DFT results

| compound | case | method | remark | result |
|---|---|---|---|---|
| H<sub>3</sub>PO<sub>4</sub>-mediated In–O bond scission in the In<sub>2</sub>O<sub>3</sub> model cluster In(OH)<sub>2</sub>(H<sub>2</sub>O)-OIn(OH)<sub>2</sub>(H<sub>2</sub>O) in water | pathway with the entering group first bound to the metal, at 1 M etchant with 3 more explicit waters | PBE0-D3(BJ)/SMD//B3LYP-D4 | this method missed its lab check; includes the metal's uptake of water; the metal may hold too few waters; forms with a further bridge, which can be much lower, were left out | Gibbs energy of the fourth transition state relative to the separated reactants (In-O breaks, 25 °C) -67.6 kJ/mol; Gibbs energy of the product complex relative to the separated reactants (25 °C) -73.1 kJ/mol |
| a-InGaZnO<sub>4</sub> (cooling rate 3 K/ps) | O atom (bonded to 1 In, 2 Ga and 1 Zn; 2.82 Å from the defect) at an O vacancy (charge 0; the missing O was bonded to 1 In, 1 Ga and 1 Zn; nearest metals Ga at 1.5 Å, Zn at 1.8 Å, In at 1.8 Å, In at 3.4 Å and Zn at 3.4 Å) | r²SCAN | not checked against measurements; a learned potential made the glass; with the core hole its sign may differ | initial-state O 1s binding-energy shift (relative to its element's mean in the defect-free film) -0.10 eV; initial-state O 1s binding-energy shift (relative to the same atom without the defect) -0.08 eV |
| gas-to-solid reaction forming one NbSi<sub>2</sub>(s) from NbCl<sub>5</sub>(g) and 13/4 SiH<sub>3</sub>N(CH<sub>3</sub>)<sub>2</sub>(g), with 5/4 SiCl<sub>4</sub>(g), 13/4 CH<sub>3</sub>NCH<sub>2</sub>(g) and 13/2 H<sub>2</sub>(g) as by-products | - | optB88-vdW//rev-vdW-DF2 | this method missed its lab check, putting depositions too far uphill | electronic reaction energy 2.96 eV; reaction free energy with each gas at 1 bar (200 °C) -1.52 eV; reaction free energy with each gas at 1 bar (300 °C) -2.30 eV; reaction free energy with each gas at 1 bar (400 °C) -3.08 eV |
| amorphous SiOₓ with x = 1.5 (modelled as Si44O66) | reaction Si-Si + NH3 → Si-NH2 + H-Si of one molecule with one Si-Si bond, at one 2.34 Å bond picked as typical, with the attacked Si bonded to 2 O and 2 Si, and the leaving Si to 4 Si at angles of 96°, 97° and 104° to the bond | transition-state theory on r2SCAN+rVV10 | not checked against measurements; the glass is a bond-switching model; other bonds change too; may be several orders of magnitude too high; the highest of 2 saddles; includes the molecule's move from another atom, where it may react more easily; no tunnelling or back reaction | log10 of the rate constant in s⁻¹ (once the molecule is beside the bond, 25 °C) -41.1 |